gaseous Fe(C6H6)(C4H6)⁺, doublet, cation of: (benzene)(butadiene)iron
functional: ωB97X-D3(BJ)
zero point energy (ZPE): 5.280 eV

cobalt aluminide [Pm-3m, No. 221], under a constant hydrostatic pressure of 8 GPa, in shear on (110) along [001], other stresses relaxed, stress and strain counted from the hydrostatic state
functional: RPBE
shear stress (true) at 21% applied shear strain: 22.5 GPa
shear stress (true) at 24.5% applied shear strain: 23.5 GPa
shear stress (true) at 28% applied shear strain: 23.6 GPa
shear stress (true) at 31.5% applied shear strain: 23.2 GPa
shear stress (true) at 35% applied shear strain: 22.2 GPa

the aqueous cleavage of the Zr-O bond of Zr(OH)3-OZr(OH)3 (a cluster model of ZrO2) by H3PO4, 3 further explicit waters, etchant at 1 mol/L, a path on which the metal first binds the new group
functional: r²SCAN-D4/SMD//B3LYP-D4
remark: this method missed its lab check; includes the metal's uptake of water; the metal may hold too few waters; forms with a further bridge, which can be much lower, were left out
Gibbs energy ΔG of transition state 2 (transfer of hydrogen) relative to the infinitely separated reactants at 25 °C: -111.6 kJ/mol
ΔG(separated reactants → Zr-O cleavage TS3) at 25 °C: -82.2 kJ/mol

tetragonal (P42/nmc) Hf0.5Zr0.5O2 with Y on 9.38% of the cation sites and V on 9.38% of the cation sites, stress-free, one quasi-random Hf13Zr13Y3V3O64 cell
functional: r²SCAN+rVV10
remark: not checked against measurements
smallest of the three pseudocubic lattice parameters: 5.077 Å
median of the three pseudocubic lattice parameters: 5.103 Å
largest of the three pseudocubic cell lengths: 5.194 Å

intermediate of the gas-phase ligand exchange Rh(CH2CHCH2)3 + Al(N(CH3)2)3 → Rh(CH2CHCH2)2(N(CH3)2) + Al(CH2CHCH2)(N(CH3)2)2, singlet, with both the old and the new bonds
functional: r²SCAN-D4//ωB97X-D3(BJ)
remark: not checked against measurements
enthalpy at 298 K with respect to the infinitely separated reactants: -33.4 kJ/mol

ordered Ga0.5Al0.5Sb [P-4m2, No. 115], palladium interstitial defect (Pd_i), an ordered alloy, in the growth that favours it most, with chemical potentials relative to the elements of -1.36 eV for Pd
functional: r²SCAN+rVV10 with HSE06 band edges
remark: a lower state may be missing; the defect may not keep this charge in a larger cell; not checked against measurements
ΔEf(q = +2) with the Fermi energy at the VBM: 2.09 eV
ΔEf(q = +1) with the Fermi energy at the VBM: 1.79 eV
ΔEf(q = -1) with the Fermi energy at the VBM: 3.44 eV

HCOOH* → COOH* + H* on acac-precovered Ir(211) (1.6 acac/nm²), 1.82 nm² cell, acac: acetylacetonate
functional: harmonic transition-state theory on RPBE//rev-vdW-DF2
remark: the layer has a lower arrangement that the search missed; counts from the reactant's rearranged layer; the top may be too high, as its layer is in a higher form than the reactant's; the search may have missed a lower arrangement of the layer; any barrier to entering the layer is left out
log10 of the reactive sticking coefficient at 300 °C, neglecting site blocking by the layer: -4.2

low-density a-InGaZnO4 model with ρ = 5.53 g·cm⁻³, In atom (neighbours O at 2.08, 2.09, 2.11, 2.12 and 2.30 Å; nearest metal Zn at 3.08 Å; 4.62 Å from the defect) at an O vacancy holding one H (charge 0; as H on metal; the missing O was bonded to 1 In, 1 Ga and 1 Zn; nearest metals Ga at 1.7 Å, Zn at 2.2 Å, In at 2.3 Å, Ga at 2.8 Å and Ga at 3.3 Å)
functional: LAK on r²SCAN geometries
remark: a learned potential made the glass; it may ionize in a larger cell; this form is never the stable one in HSE06
s-orbital spin population in the atom's PAW sphere: 0.005 electrons
p component of the local spin magnetization in the PAW sphere: 0.000 electrons
atomic d spin population ρd within the PAW radius: 0.000 electrons

the reaction Ni(tmeda)Cl2* → Ni(CH3N(CH2)CH2CH2N(CH3)CH3)Cl2* + H* on Ni/Si-terminated NiSi(111) precovered with 2.6 N(CH3)2 per nm², 1.54 nm² cell, tmeda: tetramethylethylenediamine
functional: rev-vdW-DF2
remark: the barrier may be too low, as DFT didn't follow the whole path
carbon-hydrogen distance in the activated complex (bond being broken): 1.56 Å
modulus of the imaginary harmonic frequency of the transition structure on a rigid slab: 805 cm-1
Bader charge on the adsorbate in the transition state (net): -0.55 e
ZPE correction to Ea,fwd: -0.23 eV

hexagonal lanthana [P-3m1, No. 164], pair made of a zirconium dopant on a lanthanum site and a vacancy on the oxygen sublattice (ZrLa–VO), in its lowest form at each charge
functional: HSE
remark: the supercell may bias an open shell's anisotropy; not checked against measurements
change in charged-state formation energy at EF = VBM, q = +2, hydrostatic ΔV/V = -1.5%: -86 meV
change in charged-state formation energy at EF = VBM, q = +2, hydrostatic ΔV/V = +1.5%: 65 meV
ΔE_form (-2% biaxial strain, (001) plane, q = +2, EF at VBM): -368 meV
E_form(ε = -1%) − E_form(ε = 0), uniaxial σ ∥ [100], q = +2, EF = EV, lowest-energy orientation: 25 meV
E_form(ε = +1%) − E_form(ε = 0), uniaxial σ ∥ [100], q = +2, EF = EV, lowest-energy orientation: 53 meV

amorphous In-Zn-O with In:Zn = 2:1, In atom (with a share of the trapped electrons; neighbours O at 2.05, 2.17, 2.19 and 2.40 Å; nearest metal In at 2.94 Å; 1.55 Å from the defect) at an O vacancy (charge 0; the missing O was bonded to 2 In and 1 Zn; nearest metals In at 1.5 Å, In at 1.9 Å, Zn at 2.1 Å, Zn at 3.6 Å and In at 3.6 Å)
functional: LAK ΔSCF on r²SCAN geometries
remark: not checked against measurements; a learned potential made the glass; includes a lasting rearrangement of the glass
In 3d BE shift vs. mean In BE of the defect-free film: -0.34 eV

low quartz (silica), pair made of a fluorine dopant on an oxygen site and a vacancy on the oxygen sublattice (FO–VO), net spin 1 μB at charge +2 and 0 μB at charge +1, in a metastable form at charge +2
functional: HISS
remark: one charge is never the lowest (negative U); the pair isn't bound at some charges; from an extrapolated curve; such barriers missed their lab check, and real ones can be far lower
hole capture barrier from Marcus theory (initial charge state +1): 0.36 eV

aqueous half-reaction [Cu(C5HF6O2)(H2O)4]⁺ + e⁻ → [Cu(C5HF6O2)(H2O)2] + 2 H2O, ligand, in any protonation state: hexafluoroacetylacetonate
functional: r²SCAN-D4/SMD//B3LYP-D4 with 12 explicit outer waters
remark: the method's mean absolute error on like measurements is 0.30 V
standard electrode potential relative to the standard hydrogen electrode (SHE): -0.04 V

amorphous form of Ga2O3, Ga atom (bonded to 5 O at 1.86 to 1.97 Å), defect-free, quenched sample 8
functional: LAK on r²SCAN geometries
remark: such values missed their lab check; a learned potential made the glass
⁷¹Ga NMR quadrupolar coupling parameter C_Q: -18.3 MHz

a 4-atom Nb cluster on bare Si(100), with buckled dimers (p(2×2)), unreacted with the surface
functional: HSE06+D3(BJ)//r²SCAN+rVV10
remark: the same calculation in r2SCAN+rVV10 missed its lab check; an atom lies within the surface; may include a change of the surface itself; the flat form isn't level
heaped or upright form energy, taken relative to the flat-lying form: 1.95 eV

amorphous In-Ga oxide (In:Ga = 3:1), O atom (bonded to 2 In and 1 Ga; 3.92 Å from the defect) at interstitial H (charge -1; as a hydroxyl; nearest metals In at 2.5 Å, In at 2.5 Å, In at 2.8 Å, In at 3.0 Å and In at 3.3 Å)
functional: r²SCAN
remark: such values missed their lab check; a learned potential made the glass; it may ionize in a larger cell; metals trap two of the electrons, and in HSE06 such forms are almost never as stable as charge +1; includes a lasting rearrangement of the glass
nuclear quadrupole coupling constant C_Q of ¹⁷O: 4.53 MHz
ηQ: 0.81